Task: estimate the CCSD(T)//ωB97X-D3(BJ) result for the reaction ZrBr(g) → Zr(g) + Br(g) (remark: not checked against measurements; includes a large, rough spin-orbit shift; a ground state's spin is unsure; an atom's spin-orbit lowering may be too small).
Answer: dissociation energy at 0 K 3.82 eV

Q: What does GGA-PBEsol give for cubic Si in Fd-3m (in shear on (110) along [1-10], other stresses relaxed) (remark: the same calculation in r2SCAN missed its lab check)?
A: The τ_ideal (true shear stress, first peak) is 7.45 GPa.

Task: estimate the r²SCAN ΔSCF result for an In atom (with a share of the trapped electrons; neighbours O at 2.29, 2.41 and 2.50 Å; nearest metal Zn at 3.04 Å; 2.51 Å from the defect) at interstitial H (charge -1; as a hydroxyl; nearest metals In at 2.5 Å, In at 2.7 Å, Zn at 2.8 Å, In at 2.8 Å and In at 3.1 Å) in reduced-density amorphous InGaZnO4 (ρ = 5.24 g cm⁻³) (remark: not checked against measurements; a learned potential made the glass; metals trap two of the electrons, and in HSE06 such forms are almost never as stable as charge +1; includes a lasting rearrangement of the glass; without the cell's charged background, about 0.2 eV higher per unit of positive charge).
Answer: In 3d core-level binding energy shift relative to the In average in the defect-free film -0.32 eV

Q: What does r²SCAN give for V_O in amorphous In-Ga-Zn-O (In:Ga:Zn = 2:1:3 at. ratio) (remark: a learned potential made the glass; not checked against measurements)?
A: The σ_Em,LR over samples, from the deepest site, q = +2 is 0.29 eV.

Task: estimate the RPBE result for the coincidence interface of Cu(111) with N-terminated TiN(111) (matched at 4:3 surface cells, rotated by 30°, TiN strained by -2.4% and -2.4%) (remark: the same calculation in r2SCAN missed its lab check; an idealized interface).
Answer: work of adhesion (W_adh) 1.06 J m⁻²

Q: What does HSE06 + transition-state theory with a kT/h prefactor give for a C DB backed by three Si atoms near the interface of SiO2 with the polar faces of 4H-SiC, interface model 4 (0.8 Å into the 4H-SiC from interface 2, the C face, (000-1), of 4H-SiC against SiO2, total charge 0, reaction: C• + H2 → C-H + H) (remark: one path at one site in one model; this method missed its lab check)?
A: The log10 k_f (k_f in s⁻¹, ZPE-corrected) at 125 °C is 9.6, the log10 k_f (k_f in s⁻¹, ZPE-corrected) at 400 °C is 11.2, the decadic logarithm of the ZPVE-corrected rate constant of the reverse reaction in s⁻¹ at 125 °C is 9.5 and the decadic logarithm of the ZPVE-corrected rate constant of the reverse reaction in s⁻¹ at 400 °C is 11.1.

Q: What does RPBE ΔSCF on r²SCAN+rVV10 geometries give for a C atom (bonded to 3 H and N; one of 6 alike) of gaseous tris(dimethylamido)indium (In(NMe2)3) (isolated molecule) (remark: its lab check passed, but lacked some of these elements)?
A: The C 1s CEBE (vs. vacuum, calibrated to one measured line) is 290.86 eV and the C 1s chemical shift referenced to the carbon atom bonded to 4 H in the free CH4 molecule is 0.02 eV.

Q: What does RPBE + dilute-defect thermodynamics give for a Sc(Al) center in cubic AlSc in Pm-3m (remark: not checked against measurements)?
A: The apparent defect formation energy at 300 °C, stoichiometric composition is 0.70 eV, the effective defect formation energy E_f,eff from the local Arrhenius slope of concentration at 300 °C, off-stoichiometric with 0.2 at.% excess Al is 1.74 eV and the effective defect formation energy E_f,eff from the local Arrhenius slope of concentration at 300 °C, off-stoichiometric with 0.2 at.% excess Sc is 0.00 eV.

Task: estimate the HSE result for the Si(Hf)–O(i) complex in monoclinic HfO2 in P21/c (in its lowest form at each charge) (remark: not checked against measurements).
Answer: lowest principal value of the force dipole tensor at defect charge q = 0 (positive when it dilates the crystal) -1.0 eV, second-largest principal component of the elastic dipole tensor for charge state 0 (positive if the defect expands the lattice) 8.9 eV and largest eigenvalue of the defect force-dipole tensor at charge 0 (positive when the defect expands the lattice) 12.0 eV

Q: What does r²SCAN-D4//ωB97X-D3(BJ) give for gaseous SnH(vinyl) (name: hydrido(vinyl)tin) (remark: not checked against measurements)?
A: The VIE is 8.31 eV, the IP_ad (cation rearranges during geometry optimization) is 6.49 eV, the EA_v is 1.16 eV, the EA_ad is 1.27 eV and the anion vertical electron detachment energy (VEDE) is 1.24 eV.

Q: What does RPBE on rescaled rev-vdW-DF2 geometries give for hafnium substituted for one aluminum atom 2.7 Å beneath the aluminum-terminated (110) surface of gamma TiAl (indices of the four-atom cell) (remark: the same calculation in rev-vdW-DF2 missed its lab check on pure metals)?
A: The ΔE_sub (Hf from Hf(s), Al to Al(s)) is 1.39 eV and the E_seg (vs. equivalent site 5.5 Å deep, negative when this site is preferred) is 0.01 eV.

Task: estimate the B2GP-PLYP-D3(BJ)//ωB97X-D3(BJ) result for dissociative electron attachment to gas-phase TaHF yielding H⁻ and TaF (remark: not checked against measurements; a ground state's spin is unsure; spin-contaminated).
Answer: thermochemical onset at 0 K 2.23 eV

Q: What does rev-vdW-DF2 give for a single Au adatom on bare Ti-terminated TiN(111) (remark: the program warned about an electronic state)?
A: The shortest interatomic distance to Ti at the top of the lowest hopping barrier is 2.58 Å, the height above the topmost atom of the clean surface at the saddle point of the lowest-barrier hop is 2.05 Å, the atoms-in-molecules (AIM) charge at the saddle point of the minimum-barrier hop is -0.84 e and the adatom spin moment magnitude (Hirshfeld) at the lowest-barrier hopping saddle point is 0.10 μ_B.

Q: What does ωB97X-D3(BJ) give for gaseous Si(SiH3)Cl3⁻ (doublet, anion of: trichloro(silyl)silane)?
A: The largest Cl-Si-Si angle (at the central atom) is 104 degrees.

Task: estimate the PBE0-D3(BJ)//ωB97X-D3(BJ) result for the gas-phase ion-pair formation e⁻ + Rh(NMe2) → Rh⁺ + NMe2⁻ + e⁻ (remark: not checked against measurements; an atom's spin-orbit lowering may be too small).
Answer: thermochemical onset at 0 K 9.25 eV

Q: What does r²SCAN+rVV10 give for the band of the rock of CH3 bonded to N (mixed with the rock of CH3 bonded to C; rock of CH2 bonded to C and N; the higher in wavenumber of 2 such; 3 modes per cell) at the reacting site after the step O-H* + Hf(NEtMe)4 → O-Hf(NEtMe)3* + HNEtMe on α-cristobalite SiO2(101) with 4.9 single silanols per nm² (1.6 nm² cell) (remark: not checked against measurements; the product may have lower forms)?
A: The infrared band strength per cell for out-of-plane polarisation is 4.1 km/mol.

Task: estimate the transition-state theory on optB88-vdW//r²SCAN+rVV10 result for bis(ethylcyclopentadienyl)ruthenium adsorbed on a full inhibitor layer of butylamine (bound by BuNH2 → C4H10N* + ½ H2; 6.1 per nm²), less one molecule per cell, on clean Cu(111) (1.48 nm² cell, gas at 10 Pa) (remark: not checked against measurements; with estimated vibrations).
Answer: common logarithm of the fraction of sites occupied by the intact molecule at equilibrium at 250 °C, disregarding reactions -5.4

Q: What does r²SCAN+rVV10 give for Zn_Mo in free-standing monolayer 2H-MoTe2 (remark: not checked against measurements)?
A: The formation enthalpy of the neutral defect with respect to hcp Zn and bcc Mo is 3.18 eV.

Q: What does a collision-limit estimate on r²SCAN-D4//PBE0-D3(BJ) give for the gas-phase reaction SnCl3(NHiPr) → SnCl3 + NHiPr (remark: not checked against measurements)?
A: The common logarithm of an upper bound on the high-pressure-limit rate constant in s⁻¹ at 200 °C is -7.6, the common logarithm of an upper bound on the high-pressure-limit rate constant in s⁻¹ at 300 °C is -2.7 and the common logarithm of an upper bound on the high-pressure-limit rate constant in s⁻¹ at 400 °C is 0.7.

Task: estimate the ωB97M-V//PBE0-D3(BJ) result for the gas-phase reaction TeH(NEtMe) → TeH(NHMe) + C2H4 (remark: not checked against measurements).
Answer: H_TS − H_reactants at 298 K, single step 275.9 kJ/mol, single-step Gibbs free energy barrier at 298 K and 1 bar 275 kJ/mol, single-step Gibbs free energy barrier at 500 K and 1 bar 275 kJ/mol and single-step Gibbs free energy barrier at 700 K and 1 bar 274 kJ/mol

Q: What does rev-vdW-DF2 give for the reaction Rh(acac)(CO)2* + O* → Rh(acac)(CO)* + CO2* on Rh(111) precovered with 5.1 O per nm² (1.57 nm² cell, acac: acetylacetonate) (remark: the barrier may be too low, as DFT didn't follow the whole path; DFT didn't follow the whole path)?
A: The length of the breaking Rh-C bond in the transition state is 2.04 Å, the C···O distance in the TS geometry (bond making) is 1.66 Å, the ν‡ (magnitude of the imaginary frequency, fixed slab) is 377 cm^-1, the total net Bader charge of the adsorbed species in the TS geometry is -0.62 e and the zero-point energy correction to the forward activation energy is -0.04 eV.

Task: estimate the rev-vdW-DF2//r²SCAN+rVV10 result for the reaction Si-H* + RuO4 → Si-(RuO4·H)* on (0001) face of beta-Si3N4 carrying 6.0 silicon-hydrogen bonds and 6.0 NH groups per square nanometre (1.50 nm² cell) (remark: r2SCAN+rVV10 missed its lab check on barriers).
Answer: ΔE_TS (vs. separated reactants) -0.18 eV

Task: estimate the ωB97M(2)//PBE0-D3(BJ) result for the gas-phase reaction MgI2 → MgI + I (remark: not checked against measurements).
Answer: bond strength as the dissociation enthalpy at T = 298 K 318.2 kJ/mol

Q: What does HSE06 on r²SCAN+rVV10 geometries give for the antipolar Pbca phase of Hf0.5Zr0.5O2 with Y substituted on 6.25% of the cation sites and 1.56% of the O sites vacant for charge compensation (clamped to the polar phase's (001) plane at -3% biaxial strain, in its own lowest orientation, one quasi-random Hf15Zr15Y2O63 cell) (remark: not checked against measurements)?
A: The computed E_g (counting any defect levels) is 5.04 eV.